Calculated properties

- Ga2 In1 Ni2 [P-3m1], (10-10) facet, 11.0 Å film: LDA electronic density of states near the Fermi level (within about 0.2 eV) 0.468 states/eV per atom
- Ag1 O2 Pt1 [P2/m], Cd atom occupying an Ag lattice site (site 2 of 2), 1 in 6: HSE06 substitution energy 0.01 eV
- Al2 Cu1 Pt1 Ti2 [P-6m2], (11-20) facet, 8.7 Å film: r2SCAN+SOC electron work function 4.72 eV
- Ba2 Mg1 Sr1 [P4mm], neutral Ba vacancy (13-fold site), 32-atom cell: r²SCAN electronic density of states near the Fermi level (within about 0.4 eV) 1.314 states/eV per atom
- orthorhombic SrCuO2: WC electronic density of states near the Fermi level (within about 0.4 eV) 0.163 states/eV per atom
- Ba1 La3 Te4 [Cmmm]: vdW-DF3-opt2 electronic density of states near the Fermi level (within about 0.4 eV) 0.681 states/eV per atom
- Mo2 S1 Se1 Te2 [C2/m]: LDA calculated band-gap energy 0.31 eV
- Ge2 Pt3 Si1 Ti3 [P-62m]: LDA (remark: doubtful: the average over energy may be far from the value at the Fermi level itself, and can even change the other way) electronic density of states near the Fermi level (within about 0.4 eV) 0.681 states/eV per atom
- LuGe [P21/m]: PBEsol compression modulus 93 GPa
- Sr2ScSbO6 [P21/c], (010) surface, 5.7 Å film: HSE12s calculated band-gap energy 4.22 eV
- Cr3 Si1 Zr2 [P6_3/mmc], neutral Si vacancy, 36-atom cell: HSE06 electronic density of states near the Fermi level (within about 0.4 eV) 0.704 states/eV per atom
- RuIr3O8 [Immm], neutral O vacancy (site 1 of 3), 24-atom cell: r²SCAN electronic density of states near the Fermi level (within about 0.4 eV) 0.476 states/eV per atom
- Cd8Hg2Te3SSe6 [Pm]: PBEsol cell volume per atom 29.7 Å3/atom
- CdSnGePAs [P1], Te substituting for As, 1 in 7: PBEsol electronic density of states near the Fermi level (within about 0.4 eV) 0.162 states/eV per atom
- D0c Pt3Al: HSE06 electronic density of states near the Fermi level (within about 0.4 eV) 0.393 states/eV per atom
- Ba3 Li1 O9 Ru2 [P-3m1], neutral Ba vacancy (site 2 of 2), 30-atom cell: mBEEF electronic density of states near the Fermi level (within about 0.4 eV) 0.651 states/eV per atom